Computed values

At the r2SCAN level, Na$_3$Y(CO$_3$)$_3$ in Ama2 (T/K = 300) shows a frequency below which heat is carried in 100 nm grains (50%) of 62 cm-1 and a frequency below which heat is carried in 100 nm grains (90%) of 190 cm-1.
According to r2SCAN, CaTa$_2$O$_6$ in P4$_2$/mnm (T/K = 300) has a frequency below which heat is carried in 100 nm grains (50%) of 84 cm-1 and a frequency below which heat is carried in 100 nm grains (90%) of 293 cm-1.
According to r2SCAN, Ge$_3$N$_4$ in I$\bar{4}$3d (T/K = 300) has a frequency below which heat is carried in 100 nm grains (50%) of 166 cm-1 and a frequency below which heat is carried in 100 nm grains (90%) of 327 cm-1.
According to r2SCAN, CsZr2(AsO4)3 in R-3c (at 300 K) has a frequency below which heat is carried in 100 nm grains (90%) of 268 cm-1.